Computed values

HfZrO4 (space group Pc), Pt on Hf's site, net spin 1 μB at charge +1 and 0 μB at charge 0 by HSE06 → generalized coordinate change ΔQ, charge states +1/0 2.47 amu^½ Å, largest single-atom relaxation between charge states +1 and 0 0.18 Å
wurtzite GaN (space group P63mc), interstitial W, net spin 0 μB at charge +4 and 1 μB at charge +3, in a metastable form at charge +3 by HSE06 → generalized coordinate change ΔQ, charge states +4/+3 3.38 amu^½ Å, largest single-atom relaxation between charge states +4 and +3 0.17 Å
diamond cubic silicon, Pt–Ga complex (Pt(Si)–Ga(Si)), M_tot = 1 μ_B at q = 0, M_tot = 0 μ_B at q = -1 by HISS (remark: the spin is unsure) → generalized coordinate change ΔQ, charge states 0/-1 3.04 amu^½ Å, largest single-atom relaxation between charge states 0 and -1 0.16 Å
near-interfacial V_Si center in a HfO2-on-Si(001) stack, Si side of interface 1 (upper Si(001) face adjoining HfO2), depth 1.7 Å, site with 4 Si neighbors by HSE06 (remark: one site in one model; includes a wider rearrangement of the stack; not converged with the cell's size; this method missed its lab check; includes rebonding) → offset ΔQ of the potential energy minima in the configuration coordinate diagram, +1/-1 18.9 amu^½ Å
4H-silicon carbide (space group No. 186), Ti interstitial defect (Ti(i)), M_tot = 1 μ_B at q = +3, M_tot = 2 μ_B at q = +2 by DD-r2SCAN → generalized coordinate change ΔQ, charge states +3/+2 1.04 amu^½ Å, largest single-atom relaxation between charge states +3 and +2 0.11 Å
monoclinic hafnium oxide, vacancy–In complex (V(O)–In(Hf)), 3-coordinate O site, mean O–Hf bond length 2.08 Å, spin-only moments 1 μB (charge 0) and 0 μB (charge -1) by HSE06 (remark: one charge is never the lowest (negative U)) → generalized coordinate change ΔQ, charge states 0/-1 6.95 amu^½ Å, largest single-atom relaxation between charge states 0 and -1 0.62 Å
α-quartz silica, Sb on the Si site (Sb(Si)), spin magnetic moments of 1 and 0 μB in charge states 0 and -1, respectively, metastable in charge state 0 by HISS → generalized coordinate change ΔQ, charge states 0/-1 4.07 amu^½ Å, largest single-atom relaxation between charge states 0 and -1 0.27 Å
wurtzite aluminum nitride (space group No. 186), C interstitial defect (C(i)), spin magnetic moments of 0 and 1 μB in charge states +2 and +1, respectively, metastable in charge state +2 by r2SCAN → generalized coordinate change ΔQ, charge states +2/+1 3.55 amu^½ Å, largest single-atom relaxation between charge states +2 and +1 0.57 Å
near-interface N vacancy in Si3N4/Si(111), site in the amorphous Si3N4 film, 2.2 Å off interface 2, CN = 3 (Si) by HSE06 (remark: one site in one model; one charge is only metastable; this method missed its lab check; includes rebonding) → offset ΔQ of the potential energy minima in the configuration coordinate diagram, 0/-1 11.3 amu^½ Å
hexagonal La2O3 (space group P-3m1), Zn on La's site, net spin 0 μB at charge -1 and 1 μB at charge -2 by HISS (remark: one charge is never the lowest (negative U)) → generalized coordinate change ΔQ, charge states -1/-2 6.48 amu^½ Å, largest single-atom relaxation between charge states -1 and -2 0.69 Å
near-interfacial H_i defect in the SiO2-on-Si(001) structure (model #2), bonded to 2 Si (charge +1) or 1 Si (charge -1), 0.4 Å into Si from interface 2 by HSE06 (remark: one site in one model; its depth differs with its charge; this method missed its lab check; includes rebonding) → offset ΔQ of the potential energy minima in the configuration coordinate diagram, +1/-1 6.7 amu^½ Å
zinc-blende SiGe (space group No. 216), Re on the Si site (Re(Si)), ordered alloy, total magnetic moment 1 μB for q = 0 and 0 μB for q = -1 by DD-r2SCAN → generalized coordinate change ΔQ, charge states 0/-1 0.75 amu^½ Å, largest single-atom relaxation between charge states 0 and -1 0.03 Å
O vacancy near the interface of a HfO2 and SiO2 bilayer on Si(001), HfO2 outermost, lower Si(001)/a-SiO2 interface (interface 4), 0.9 Å into the a-SiO2, site bonded to 2 Si by HSE06 (remark: one site in one model; one charge is only metastable; this method missed its lab check; includes rebonding) → offset ΔQ of the potential energy minima in the configuration coordinate diagram, +1/0 14.7 amu^½ Å
baddeleyite (zirconia), Te on the O site (Te(O)), 4-fold Zr-coordinated O site, mean distance 2.21 Å, total magnetic moment 1 μB for q = +5 and 0 μB for q = +4, metastable configuration for q = +5 by HSE06 (remark: it has rearranged away from the named sites; one charge is never the lowest (negative U); an unsure charge correction) → generalized coordinate change ΔQ, charge states +5/+4 3.07 amu^½ Å, largest single-atom relaxation between charge states +5 and +4 0.19 Å
corundum (alumina), Sb on the Al site (Sb(Al)), M_tot = 0 μ_B at q = +2, M_tot = 1 μ_B at q = +1 by r2SCAN (remark: one charge is never the lowest (negative U)) → generalized coordinate change ΔQ, charge states +2/+1 2.31 amu^½ Å, largest single-atom relaxation between charge states +2 and +1 0.19 Å
β-silicon nitride, Mg on the Si site (Mg(Si)), M_tot = 1 μ_B at q = -1, M_tot = 0 μ_B at q = -2 by r2SCAN → generalized coordinate change ΔQ, charge states -1/-2 0.95 amu^½ Å, largest single-atom relaxation between charge states -1 and -2 0.09 Å